Computed values

| Compound | Symmetry | Case | Theory | Result | experiment |
|---|---|---|---|---|---|
| beta-Zr | Im$\bar{3}$m, No. 229 | - | DFT (r2SCAN) | mass density 6.595 g/cm^3; average nearest-neighbor distance ⟨d$_{NN}$⟩ 3.102 Å; a 3.581 Å; ⟨d⟩ from the Zr site to its 8 NNs 3.102 Å | density = 6.44 g/cm³ (β, bcc, high-temperature phase), a = 3.62 Å (β (bcc), high-temperature phase) |
| Ag5Ga3 | C2/m | - | hybrid DFT (HSE06) | electronic density of states near the Fermi level (within about 0.2 eV) 0.230 states/eV per atom | - |
| calcium manganese oxide Ca$_2$MnO$_3$ | Immm, No. 71 | under uniaxial strain of +1.2% in the [010] direction | DFT-PBEsol | electron effective mass m* 1.32 mₑ | - |
| Au$_5$Pd$_2$Zn intermetallic | I4/mmm, No. 139 | - | DFT (r2SCAN) | mass density 15.96 g/cm^3; average nearest-neighbor distance ⟨d$_{NN}$⟩ 2.816 Å; a 4.125 Å; ⟨d⟩ from the Au site to its 12 NNs 2.856 Å | - |
| SiGe4 | R-3m | - | DFT-PBEsol | enthalpy of formation 0.01 eV atom⁻¹ | - |
| Sb$_7$GaP$_2$As$_6$ | Pmm2, No. 25 | - | DFT (r2SCAN) | enthalpy of formation 0.20 eV atom⁻¹ | - |
| GdCdAsO | P4/nmm, No. 129 | - | hybrid DFT (HSE06) | theoretical E$_{gap}$ 1.67 eV | - |
| BaSrCa$_2$P$_2$O | I4mm, No. 107 | - | PBEsol+D3 | direction-averaged hole mass m$_h$ (harmonic mean) 0.267 mₑ | - |
| SrO | Pm-3m | at 5 GPa | DFT-PBEsol | theoretical E$_{gap}$ 2.71 eV | SrO (Fm-3m) at ambient pressure: band gap = 5.8 eV |
| Ge$_2$TeS$_3$ | C2, No. 5 | under uniaxial strain of +1% in the [010] direction | DFT-PBEsol | strong-absorption onset (α = 10 μm⁻¹) 2.058 eV; R at 589 nm 33.73 %; index of refraction at 589 nm 3.680; k at 589 nm 0.556; index of refraction at 193 nm 1.962; k at 193 nm 1.925 | - |
| Ti$_5$In intermetallic | Cmmm, No. 65 | - | DFT (r2SCAN) | V/N 17.9 A^3/atom | - |
| Ca$_2$MgNi$_4$Ga$_3$ intermetallic | P$\bar{4}$m2, No. 115 | - | DFT (r2SCAN) | V/N 16.9 A^3/atom | - |
| NbCoNiAl intermetallic | F$\bar{4}$3m, No. 216 | -1.5% (001) biaxial strain, out-of-plane dimension fixed | DFT-PBEsol | average nearest-neighbor distance ⟨d$_{NN}$⟩ 2.530 Å; minimum first-shell distance around Ni 2.530 Å; largest Ni–ligand distance in the first coordination shell 2.530 Å | - |
| Sr2Ca2Sb2Se | I4/mmm | - | DFT (r2SCAN) | direction-averaged hole mass m$_h$ (harmonic mean) 0.378 mₑ | - |
| tin lead cadmium telluride Sn$_2$PbCdTe$_4$ | Cmmm, No. 65 | - | DFT (r2SCAN) | bulk modulus B$_0$ 46 GPa | - |
| Ti$_5$Ir intermetallic | Cmmm, No. 65 | - | HSE12+SOC | theoretical E$_{gap}$ 0.00 eV | - |